Computed values

Ti₃Nb₄N₇ [R3̄m, No. 166], at 6 GPa; DFT-PBEsol; mean atomic volume 9.8 Å^3/atom
Te₃As₄ [R3̄m, No. 166], under uniaxial strain of +3% in the [0001] direction; r²SCAN+D3(BJ); mean atomic volume 26.3 Å^3/atom
In₂TiF₆ [P3̄m1, No. 164]; DFT-PBEsol; mean atomic volume 15.8 Å^3/atom
C5H4I2OS2 [C2/c]; rVV10; mean atomic volume 15.9 Å^3/atom
Co2Cu7 [P-31m]; DFT (r2SCAN); mean atomic volume 11.3 Å^3/atom
CsRb₂MnO₄ [I4̄2m, No. 121]; DFT (r2SCAN); mean atomic volume 21.5 Å^3/atom
RhAl₅ [P3̄m1, No. 164]; MS-PBEl; mean atomic volume 15.7 Å^3/atom
VRh8 [I4/mmm]; DFT (r2SCAN); mean atomic volume 13.6 Å^3/atom
Sc₄RhAg₃ [P4/mmm, No. 123]; PET-OMAD-S (machine-learned potential); mean atomic volume 18.5 Å^3/atom
GeSb₄S₇ [P3̄m1, No. 164], under biaxial strain of +0.75% in the (0001) plane; r²SCAN+rVV10; mean atomic volume 23.7 Å^3/atom
ordered FeCu₂Al₂.₅In₁.₅ [C2, No. 5]; DFT-PBEsol; mean atomic volume 15.2 Å^3/atom
Pt₇Al [Fm3̄m, No. 225], under uniaxial strain of +2% in the [111] direction; EAM (force field); mean atomic volume 15.1 Å^3/atom